Computed values

- BH2N(C(CH3)(NCH3))(CH3) adsorbed on Ni(111): optB88-vdW//rev-vdW-DF2 (remark: the same calculation in rev-vdW-DF2 missed its lab check on binding energies; a lower, chelated state may have been missed) adsorption free energy in the harmonic approximation at 400 °C and 10 Pa -0.18 eV
- amorphous InZnO_x (In/Zn = 1/3), Zn atom (bonded to 4 O; 3.40 Å from the defect) at an O vacancy holding one H (charge -1; as H on metal; the missing O was bonded to 1 In and 3 Zn; nearest metals Zn at 1.5 Å, Zn at 1.9 Å, In at 2.2 Å, Zn at 2.7 Å and Zn at 2.9 Å): HSE06 on r²SCAN geometries (remark: such values missed their lab check; a learned potential made the glass; it may ionize in a larger cell; metals trap two of the electrons, and in HSE06 such forms are almost never as stable as charge +1) C_Q(⁶⁷Zn) -16.3 MHz
- bilayer of GaSe-type GaInSe2 (Se-In-Ga-Se from the bottom) on ZrSe2 midway between AbC AbbA and AbC BccB stacking, sites lettered from the bottom, anions in capitals, strained to a common lattice: r²SCAN+rVV10 (remark: not checked against measurements) energy relative to AbC AbbA stacking 19.63 meV per unit cell, vdW gap d_vdW (atomic plane to atomic plane) 3.269 Å, out-of-plane potential difference (top minus bottom, in vacuum) 324.1 mV
- α-alumina (R-3c, rhombohedral), point defect Re_Al, charge -1, spin 1/2, about C1 symmetry, nucleus: Al with 6 O at 1.81 to 1.99 Å, 3.51 Å from the atom with the most spin: PBEsol on HSE06 geometries e²qQ/h of ²⁷Al -3.94 MHz, Voronoi atomic spin population ρ 0.002 electrons